| compound | symmetry | system | functional | remark | result |
|---|---|---|---|---|---|
| praseodymium thorium sulfide Pr2ThS5 | Pnma, No. 62 | at 300 kelvin | r²SCAN | - | lattice contribution to the thermal conductivity parallel to a 2.1 W/mK; lattice contribution to the b-axis thermal conductivity 2.7 W/mK; lattice thermal conductivity along the c axis 2.4 W/mK |
| potassium bismuth hafnium selenide K3Bi3HfSe8 | R-3m, No. 166 | at 300 kelvin | r2SCAN+rVV10 | - | lattice contribution to the thermal conductivity parallel to a 1.6 W/mK; lattice contribution to the b-axis thermal conductivity 1.6 W/mK; lattice thermal conductivity along the c axis 0.91 W/mK |
| CaGeO3 | C2/c, No. 15 | at 600 kelvin | r²SCAN | - | lattice contribution to the thermal conductivity parallel to a 2.4 W/mK; lattice contribution to the b-axis thermal conductivity 2.1 W/mK; lattice thermal conductivity along the c axis 3.4 W/mK |
| BaGeTeO6 | P-31c, No. 163 | at 300 kelvin | r²SCAN | - | lattice contribution to the thermal conductivity parallel to a 9.9 W/mK; lattice contribution to the b-axis thermal conductivity 9.9 W/mK; lattice thermal conductivity along the c axis 4.5 W/mK |
| layered Li2MnO3 | - | at 300 kelvin | r2SCAN+U | - | phononic part of the thermal conductivity 9.9 W/mK; κ_lat without phonon-isotope scattering 10 W/mK; phonon thermal conductivity for a grain size of 100 nm 7.2 W/mK; lattice component of thermal diffusivity 2.7 mm²/s; isochoric heat capacity Cv 3.61 MJ/(m³ K); mode-heat-capacity-weighted average anharmonic linewidth as a percentage of frequency 2.4 |
| ScV(PO4)2 | C2/m, No. 12 | at 600 kelvin | r2SCAN+U | - | phononic part of the thermal conductivity 6.0 W/mK; κ_lat without phonon-isotope scattering 6.0 W/mK; phonon thermal conductivity for a grain size of 100 nm 4.8 W/mK; lattice component of thermal diffusivity 1.9 mm²/s; isochoric heat capacity Cv 3.18 MJ/(m³ K); mode-heat-capacity-weighted average anharmonic linewidth as a percentage of frequency 2.8 |
| calcium magnesium sulfide CaMg2S3 | P-3m1, No. 164 | at 300 kelvin | r²SCAN | - | lattice contribution to the thermal conductivity parallel to a 8.4 W/mK; lattice contribution to the b-axis thermal conductivity 8.4 W/mK; lattice thermal conductivity along the c axis 8.7 W/mK |
| BaAl2Si2O8 | C2/c | at 600 K | r²SCAN | - | lattice contribution to the thermal conductivity parallel to a 1.6 W/mK; lattice contribution to the b-axis thermal conductivity 1.4 W/mK; lattice thermal conductivity along the c axis 1.5 W/mK |
| ZnIn2O4 | Pnma | at 600 K | r²SCAN | - | phononic part of the thermal conductivity 3.1 W/mK; κ_lat without phonon-isotope scattering 3.1 W/mK; phonon thermal conductivity for a grain size of 100 nm 2.6 W/mK; lattice component of thermal diffusivity 1.0 mm²/s; isochoric heat capacity Cv 3.03 MJ/(m³ K); mode-heat-capacity-weighted average anharmonic linewidth as a percentage of frequency 4.7 |
| O3-NaCoO2 | - | at 600 kelvin | r2SCAN+U | - | lattice contribution to the thermal conductivity parallel to a 22 W/mK; lattice contribution to the b-axis thermal conductivity 22 W/mK; lattice thermal conductivity along the c axis 6.9 W/mK |
| Sr2Cu3O5 | Cmmm | at 600 K | r²SCAN | - | lattice contribution to the thermal conductivity parallel to a 5.0 W/mK; lattice contribution to the b-axis thermal conductivity 3.5 W/mK; lattice thermal conductivity along the c axis 2.0 W/mK |
| FeSn(BO3)2 | P-1, No. 2 | at 300 kelvin | r2SCAN+U | - | lattice contribution to the thermal conductivity parallel to a 16 W/mK; lattice contribution to the b-axis thermal conductivity 15 W/mK; lattice thermal conductivity along the c axis 11 W/mK |
| lanthanum oxide LaO2 | P-1, No. 2 | at 300 kelvin | r²SCAN | - | lattice contribution to the thermal conductivity parallel to a 3.6 W/mK; lattice contribution to the b-axis thermal conductivity 3.1 W/mK; lattice thermal conductivity along the c axis 3.2 W/mK |
| yttrium boride YB4 | P4/mbm, No. 127 | at 600 kelvin | r²SCAN | metallic, and in good metals electrons carry most of the heat; by r2SCAN, their part is 39 W/(m K) at 300 K; the lattice part leaves out scattering by electrons, so may be too high | phononic part of the thermal conductivity 17 W/mK; κ_lat without phonon-isotope scattering 18 W/mK; phonon thermal conductivity for a grain size of 100 nm 9.4 W/mK; lattice component of thermal diffusivity 5.1 mm²/s; isochoric heat capacity Cv 3.43 MJ/(m³ K); mode-heat-capacity-weighted average anharmonic linewidth as a percentage of frequency 1.1 |
| calcium bismuth antimonide Ca8Bi3Sb3 | C2, No. 5 | at 600 kelvin | r2SCAN+rVV10 | metallic, and in good metals electrons carry most of the heat; the lattice part leaves out scattering by electrons, so may be too high | phononic part of the thermal conductivity 0.57 W/mK; κ_lat without phonon-isotope scattering 0.57 W/mK; phonon thermal conductivity for a grain size of 100 nm 0.51 W/mK; lattice component of thermal diffusivity 0.42 mm²/s; isochoric heat capacity Cv 1.34 MJ/(m³ K); mode-heat-capacity-weighted average anharmonic linewidth as a percentage of frequency 6.0 |
| niobium germanide Nb5Ge3 | I4/mcm, No. 140 | at 600 kelvin | r²SCAN | metallic, and in good metals electrons carry most of the heat; by r2SCAN, their part is 21 W/(m K) at 300 K; the lattice part leaves out scattering by electrons, so may be too high | phononic part of the thermal conductivity 6.1 W/mK; κ_lat without phonon-isotope scattering 6.2 W/mK; phonon thermal conductivity for a grain size of 100 nm 4.6 W/mK; lattice component of thermal diffusivity 2.5 mm²/s; isochoric heat capacity Cv 2.42 MJ/(m³ K); mode-heat-capacity-weighted average anharmonic linewidth as a percentage of frequency 0.72 |
| Sr2NCl | R-3m, No. 166 | at 600 kelvin | r²SCAN | - | phononic part of the thermal conductivity 2.0 W/mK; κ_lat without phonon-isotope scattering 2.0 W/mK; phonon thermal conductivity for a grain size of 100 nm 1.8 W/mK; lattice component of thermal diffusivity 1.1 mm²/s; isochoric heat capacity Cv 1.76 MJ/(m³ K); mode-heat-capacity-weighted average anharmonic linewidth as a percentage of frequency 7.4 |
| calcium iron rhodium oxide Ca3FeRhO6 | R-3c, No. 167 | at 600 kelvin | r2SCAN+U | - | lattice contribution to the thermal conductivity parallel to a 2.0 W/mK; lattice contribution to the b-axis thermal conductivity 2.0 W/mK; lattice thermal conductivity along the c axis 3.6 W/mK |
| cesium silver niobium sulfide Cs2AgNbS4 | Fddd, No. 70 | at 300 kelvin | r2SCAN+rVV10 | - | lattice contribution to the thermal conductivity parallel to a 0.78 W/mK; lattice contribution to the b-axis thermal conductivity 0.38 W/mK; lattice thermal conductivity along the c axis 0.35 W/mK |
| cadmium arsenide CdAs2 | P41212, No. 92 | at 600 kelvin | r2SCAN+rVV10 | - | lattice contribution to the thermal conductivity parallel to a 1.9 W/mK; lattice contribution to the b-axis thermal conductivity 1.9 W/mK; lattice thermal conductivity along the c axis 1.8 W/mK |
| gold oxide AuO | C2/c, No. 15 | at 600 kelvin | r²SCAN | - | phononic part of the thermal conductivity 6.8 W/mK; κ_lat without phonon-isotope scattering 6.8 W/mK; phonon thermal conductivity for a grain size of 100 nm 5.3 W/mK; lattice component of thermal diffusivity 2.8 mm²/s; isochoric heat capacity Cv 2.43 MJ/(m³ K); mode-heat-capacity-weighted average anharmonic linewidth as a percentage of frequency 1.8 |
| BaZnPF | P4/nmm, No. 129 | at 300 kelvin | r²SCAN | - | lattice contribution to the thermal conductivity parallel to a 5.3 W/mK; lattice contribution to the b-axis thermal conductivity 5.3 W/mK; lattice thermal conductivity along the c axis 3.8 W/mK |
| calcium hafnium sulfide Ca6HfS8 | Fm-3m, No. 225 | at 600 kelvin | r²SCAN | - | phononic part of the thermal conductivity 2.8 W/mK; κ_lat without phonon-isotope scattering 2.8 W/mK; phonon thermal conductivity for a grain size of 100 nm 2.1 W/mK; lattice component of thermal diffusivity 1.6 mm²/s; isochoric heat capacity Cv 1.69 MJ/(m³ K); mode-heat-capacity-weighted average anharmonic linewidth as a percentage of frequency 2.4 |
| 3R-AgCrO2 | - | at 600 kelvin | r2SCAN+U | - | phononic part of the thermal conductivity 22 W/mK; κ_lat without phonon-isotope scattering 22 W/mK; phonon thermal conductivity for a grain size of 100 nm 16 W/mK; lattice component of thermal diffusivity 6.8 mm²/s; isochoric heat capacity Cv 3.20 MJ/(m³ K); mode-heat-capacity-weighted average anharmonic linewidth as a percentage of frequency 1.6 |